First-principles data

Q: What does DFT (r2SCAN) give for Fe3Al2Si3 (space group P-1)?
A: The highest polar longitudinal frequency is 522 cm-1.

Task: estimate the DFT (r2SCAN) result for CdAu2F8 (space group P4/mcc, tetragonal).
Answer: highest polar longitudinal frequency 632 cm-1

Task: estimate the r2SCAN and PBEsol result for gadolinium oxytelluride (space group I4/mmm, tetragonal).
Answer: highest polar longitudinal frequency 527 cm-1

Task: estimate the r2SCAN and r2SCAN+rVV10 result for vacancy-ordered double perovskite Cs2SnCl6 (space group Fm-3m).
Answer: highest polar longitudinal frequency 322 cm-1